DFT results

BaTeSe (space group Fmmm), (010) plane strained biaxially by -1%
functional: vdW-DF
average volume per atom: 38.1 Å3/atom

PdAuAg6In4 (space group Cm)
functional: GGA-PBEsol
formation energy per atom: -0.14 eV/atom

ordered Ga0.5Al0.5N (space group P3m1), (0001) plane strained biaxially by +2.4%
functional: LDA
average volume per atom: 11.1 Å3/atom

Hf2ZrNbO8 (space group Pmm2), -1.2% uniaxial strain parallel to [001]
functional: GGA-PBE
remark: doubtful
density of states N(E) averaged over approximately EF ± 0.4 eV: 0.253 states/eV per atom

Ni6SiTe2 (space group I4mm)
functional: GGA-PBEsol
crystal density: 8.496 g/cm³
mean nearest-neighbor separation: 2.447 Å
unit-cell parameter a: 3.658 Å
c: 18.57 Å
d_avg (Te site to first-shell neighbours): 2.542 Å

AlBAs2 (space group Cmm2)
functional: LDA
density of states N(E) averaged over approximately EF ± 0.2 eV: 0.090 states/eV per atom

B2 HfRu
functional: GGA-PBE
bulk modulus: 197 GPa

InGaAs2 (space group P3m1), on the lattice of InGaSb2
functional: GGA-PBE
C44: 19.06 GPa

VW2MoSi8 (space group P2/m)
functional: GGA-PBE
average volume per atom: 13.5 Å3/atom

Sr2Fe2Zn5F18 (space group P-1)
functional: PBE+U
formation energy per atom: -2.94 eV/atom

MoSeTe (space group P6_3mc), pressurized to 4 GPa
functional: rev-vdW-DF2
lowest ω_opt(Γ) (< 0 if imaginary): 37.20 cm⁻¹

Al4P2AsSb (space group Pmm2), -2% biaxial strain in the (010) plane
functional: PET-OMat-S (machine-learned potential)
E_strained − E_unstrained: 8.325 meV per atom
mean in-plane stress (negative in compression): -2.866 GPa

chromium arsenate (space group I-4), constrained to the AlAsO4 lattice
functional: r²SCAN
total magnetic moment per atom: 0.50 Bohr magnetons per atom

ordered Hf0.125Zr0.75Ti0.125N (space group P2/m), -3% uniaxial strain parallel to [010]
functional: GGA-PBE
density of states N(E) averaged over approximately EF ± 0.4 eV: 0.323 states/eV per atom

Li4Cr3MnO8 (space group P-1)
functional: PBE+U
formation energy per atom: -2.34 eV/atom

Ru2Mo (space group C2/c)
functional: PET-MAD-S 1.6 (machine-learned potential)
average volume per atom: 14.2 Å3/atom